Simulation summary

When LiCa₂Fe₂ (No. 15) is calculated with PBE, the lattice parameter a is 9.704 Å, the lattice parameter b is 5.825 Å, the c is 8.221 Å and the β (conventional cell) is 103.3 degrees.

We ran PET-OMat-S+D3(BJ) (machine-learned potential) on AlBNP (No. 187) (+1% (0001) biaxial strain) and found that its atomic volume is 14.4 Å^3/atom.

When TiPd2Hg (Fm-3m) is calculated with PBEsol, the formation energy from the elements is -0.41 eV per atom.

When Pt2Al3 (P-3m1) (-2.4% biaxial strain in the (0001) plane, other dimensions held) is calculated with optB86b-vdW, the electronic DOS in a window of about ±0.2 eV centered on the Fermi energy is 0.167 states/eV per atom, the strain energy Es is 22.27 meV atom⁻¹ and the average in-plane normal stress (+ tensile, − compressive) is -9.713 GPa.